IrH2F4 + AlH3 → IrH3F3 + AlH2F (gas-phase ligand exchange) / ωB97X-D3(BJ) (remark: a species has a lower, rearranged form; a species is a high-lying quartet, not what would really form) / ΔS of reaction at 1 bar and 298 K: 22.4 J/(mol K) / ΣZPE(products) − ΣZPE(reactants): 5.6 kJ/mol
gas-phase abstraction Co(acac)2 + OH → Co(CH3C(O)CHC(CH2)O)(acac) + H2O, acac: acetylacetonate / ωB97X-D3(BJ) / ΔS of reaction at 1 bar and 298 K: 8.9 J/(mol K) / ΣZPE(products) − ΣZPE(reactants): -1.3 kJ/mol
amorphous In-Ga-Zn oxide (In:Ga:Zn = 2:1:3), Zn atom (bonded to 4 O; 3.82 Å from the defect) at an O vacancy (charge +2; the missing O was bonded to 3 In and 1 Zn; nearest metals Zn at 2.1 Å, In at 2.2 Å, In at 2.4 Å, In at 2.6 Å and In at 3.5 Å) / r2SCAN (remark: not checked against measurements; a learned potential made the glass; includes a lasting rearrangement of the glass; without the cell's charged background, about 0.2 eV higher per unit of positive charge; with the core hole its sign may differ) / initial-state ΔBE(Zn 1s) vs. the Zn mean in the defect-free film: 0.43 eV / initial-state zinc 1s core-electron binding energy minus that of the same atom without the defect: 0.11 eV
cubic tantalum (Ta) (space group Im-3m), freestanding NW (wire axis ∥ [110], D = 1.54 nm), 48 atoms in one repeat length / PBEsol on rescaled r²SCAN geometries (remark: functionals differ widely on its moments) / maximum atomic magnetic moment: 0.00 Bohr magnetons
wurtzite Zn0.67Mg0.33O with Ge on 4.17% of the cation sites and compensating vacancies on 4.17% of the cation sites, stress-free, one quasi-random Zn28Mg16Ge2O48 cell / r²SCAN+rVV10 / (Z*11 + Z*22)/2 of Zn, mean, with axis 3 along c: 2.00 e / Z*33(Zn), mean, with axis 3 along c: 2.05 e / (Z*11 + Z*22)/2 of Mg, mean, with axis 3 along c: 1.89 e / Z*33(Mg), mean, with axis 3 along c: 1.98 e / (Z*11 + Z*22)/2 of Ge, mean, with axis 3 along c: 3.15 e / Z*33(Ge), mean, with axis 3 along c: 3.27 e
bilayer of H-MoSTe (S-Mo-Te from the bottom) sliding from AbA BaB to AbA CbC stacking, atomic planes listed from the bottom, A/B/C for anions and a/b/c for cations / rev-vdW-DF2 (remark: not checked against measurements) / a (constrained to the monolayer lattice constant aML): 3.342 Å
rhombohedral YOF (space group R-3m), Br on F's site / DD-RSH-CAM (remark: the host's gap may be too wide) / charge-state transition level (4+/3+) referenced to the VBM: 0.75 eV / charge-state transition level (4+/3+) under the CBM: 7.77 eV
tetragonal dimolybdenum nitride (Mo2N) (space group I41/amd), self-supporting film (orientation (101), thickness 1.12 nm), atomic layers: 18, termination: Mo on both faces, as-cut spacing to next Mo/N layer: 0.94 Å / RPBE on rescaled r²SCAN geometries / DOS at EF: 0.721 states/(eV atom)
monoclinic ZrO2 (space group P21/c), Si on Zr's site next to interstitial H, charge 0, spin 1/2, about C1 symmetry, nucleus: Si with 3 O at 1.63 to 1.66 Å and 1 Zr at 2.87 Å, part of the defect and with the most spin / HSE06 (remark: this charge is never the stable one; the isotropic part lacks core polarization) / ²⁹Si isotropic hyperfine coupling constant: -1060 MHz / ²⁹Si anisotropic HFCC A_aniso (A∥ = A_iso + 2A_aniso): -56.1 MHz
4H-SiC (space group P63mc), B on C's site next to Ga on Si's site, in its lowest form at each charge / HSE06 (remark: the pair may not be bound; not checked against measurements) / lowest eigenvalue of the elastic dipole tensor in charge state -2, with the Fermi level at the VBM (positive for lattice expansion): 11.0 eV / intermediate principal value of the elastic dipole tensor (positive = expansive) for charge state -2, Fermi level at the VBM: 11.9 eV / maximum principal elastic dipole, charge -2, EF − E_VBM = 0 (positive for expansion): 19.6 eV
gas-phase reaction Hf(OMe)3(OEt) → Hf(OH)(OMe)3 + C2H4 / ωB97M-V//PBE0-D3(BJ) (remark: not checked against measurements) / reaction Gibbs free energy at 298 K and 1 bar: 10 kJ/mol / reaction Gibbs free energy at 500 K and 1 bar: -26 kJ/mol
zinc-blende AlAs (space group F-43m), vanadium (V, which isn't a vacancy) on Al's site, in its lowest form at each charge / r2SCAN (remark: not checked against measurements) / diagonal component of the isotropic elastic dipole tensor, P11 = P22 = P33 (charge state 0, positive for lattice expansion): 1.0 eV